## α-cristobalite SiO2(101) with 4.9 F per nm², ligand transfer F* + BI3 → I* + BFI2, which hands I to a top Si atom (originally bonded to 3 O and 1 F), 1.63 nm² cell
transition-state theory on ωB97M-V//r²SCAN+rVV10 results
remark: r2SCAN+rVV10 missed its lab check on barriers
base-10 logarithm of the forward rate per unoccupied site in s⁻¹, from the gas at 1 Torr, 150 °C: -12.4
base-10 logarithm of the forward rate per unoccupied site in s⁻¹, from the gas at 1 Torr, 250 °C: -10.0
base-10 logarithm of the forward rate per unoccupied site in s⁻¹, from the gas at 1 Torr, 350 °C: -8.4
log10 of the rate constant (s⁻¹) from the adsorbed state at 150 °C: -4.8
log10 of the rate constant (s⁻¹) from the adsorbed state at 250 °C: -1.6
log10 of the rate constant (s⁻¹) from the adsorbed state at 350 °C: 0.6

## H-covered Ge(110) with one adatom bound to each topmost Ge, etch step (*Ge)(*GeH)2Ge• + CHF3(g) → (*Ge)(*GeH)2GeF + CHF2(g) (the dangling bond taking F from CHF3), periodic slab with a lateral area of 1.36 nm²
transition-state theory on r²SCAN+rVV10 results
remark: this method missed its lab check on barriers; semilocal DFT tends to lower or remove radicals' barriers
log10 of the forward rate per vacant site (s⁻¹) from the gas at a reactant partial pressure of 1 Torr and 25 °C: -17.2
log10 of the forward rate per vacant site (s⁻¹) from the gas at a reactant partial pressure of 1 Torr and 250 °C: -8.5
log10 of the forward rate per vacant site (s⁻¹) from the gas at a reactant partial pressure of 1 Torr and 600 °C: -3.6
log10 of the rate constant in s⁻¹ for reaction from the adsorbed state at 25 °C: -9.3
log10 of the rate constant in s⁻¹ for reaction from the adsorbed state at 250 °C: 0.3